| formula | symmetry | case | method | density of states within about 0.4 eV of the Fermi energy [states/eV per atom] |
|---|---|---|---|---|
| In5S7 | C2/m | Te_S (site 3 of 4), site fraction 1/21 | GGA-PBEsol | 0.165 |